First-principles data

Crystal; Symmetry; Case; Functional; Remark; Result
Mn2Ni3; R-3m, no. 166; (10-10) biaxial strain, ε = -1.2%; DFT (PBEsol); doubtful: the reference from which the result counts may be unsound; strain energy per atom -1.284 meV per atom
PbGe3SSe3; Cm, no. 8; ε_[010] = -2.25%, uniaxial; r2SCAN meta-GGA; -; "strain energy per atom 1.953 meV per atom; σ (uniaxial, tension positive) -1.075 GPa"
PbBi2Te2Se2; P2/m, no. 10; ε_[100] = -3%, uniaxial; GFN1-xTB (tight binding); -; "strain energy per atom 2.899 meV per atom; σ (uniaxial, tension positive) -1.093 GPa"
TiCoNi2; P4/mmm, no. 123; +2% (001) biaxial strain, out-of-plane dimension fixed; SevenNet-l3i5 (machine-learned potential); -; "strain energy per atom 11.70 meV per atom; average in-plane stress (σ_xx + σ_yy)/2 (tensile > 0) 7.680 GPa"
CaSb; P63/mmc, no. 194; (0001) biaxial strain, ε = +3%; r2SCAN meta-GGA; doubtful: the k-mesh, or the interpolation on it, may be too coarse; "strain energy per atom 14.69 meV per atom; average in-plane stress (σ_xx + σ_yy)/2 (tensile > 0) 2.036 GPa"
Cs2SiS3; C2/m; +3% uniaxial strain along [100]; PET-OMat-S (machine-learned potential); -; "strain energy per atom 2.012 meV per atom; σ (uniaxial, tension positive) 0.598 GPa"
Pt2Pd5; C2/m, no. 12; (001) biaxial strain, ε = -2%; SevenNet-l3i5 (machine-learned potential); -; "strain energy per atom 8.869 meV per atom; average in-plane stress (σ_xx + σ_yy)/2 (tensile > 0) -4.695 GPa"
V4Cr; R-3m, no. 166; uniaxial [0001] strain of -3%, laterally clamped; MACE-MPA-0 (machine-learned potential); -; "strain energy per atom 10.79 meV per atom; σ (uniaxial, tension positive) -9.189 GPa"